{"formula": "Zn4Y", "sg": "#139", "xc": "r²SCAN", "reflectance at a wavelength of 450 nm [%]": 66, "reflectance at a wavelength of 550 nm [%]": 64, "reflectance at a wavelength of 633 nm [%]": 65, "reflectance at a wavelength of 650 nm [%]": 66}
{"formula": "NaMo3S3", "sg": "P63/m", "xc": "r²SCAN", "reflectance at a wavelength of 450 nm [%]": 46, "reflectance at a wavelength of 550 nm [%]": 38, "reflectance at a wavelength of 633 nm [%]": 36, "reflectance at a wavelength of 650 nm [%]": 37}
{"formula": "Au5CuMg4", "sg": "#123", "xc": "r²SCAN", "reflectance at a wavelength of 450 nm [%]": 79, "reflectance at a wavelength of 550 nm [%]": 83, "reflectance at a wavelength of 633 nm [%]": 85, "reflectance at a wavelength of 650 nm [%]": 86}
{"formula": "Ga5Ir6Sc", "sg": "#65", "xc": "r²SCAN", "reflectance at a wavelength of 450 nm [%]": 43, "reflectance at a wavelength of 550 nm [%]": 44, "reflectance at a wavelength of 633 nm [%]": 47, "reflectance at a wavelength of 650 nm [%]": 47}
{"formula": "Nb5VIr2", "sg": "P-4m2", "xc": "r²SCAN", "reflectance at a wavelength of 450 nm [%]": 62, "reflectance at a wavelength of 550 nm [%]": 66, "reflectance at a wavelength of 633 nm [%]": 65, "reflectance at a wavelength of 650 nm [%]": 65}
{"formula": "Ga2LaCa", "sg": "#38", "xc": "r²SCAN", "reflectance at a wavelength of 450 nm [%]": 52, "reflectance at a wavelength of 550 nm [%]": 52, "reflectance at a wavelength of 633 nm [%]": 50, "reflectance at a wavelength of 650 nm [%]": 49}
{"formula": "Ga2Pt4La3", "sg": "#12", "xc": "r²SCAN", "reflectance at a wavelength of 450 nm [%]": 43, "reflectance at a wavelength of 550 nm [%]": 47, "reflectance at a wavelength of 633 nm [%]": 53, "reflectance at a wavelength of 650 nm [%]": 55}
{"formula": "Y2CoAl", "sg": "P4/mmm", "xc": "r²SCAN", "reflectance at a wavelength of 450 nm [%]": 52, "reflectance at a wavelength of 550 nm [%]": 49, "reflectance at a wavelength of 633 nm [%]": 50, "reflectance at a wavelength of 650 nm [%]": 50}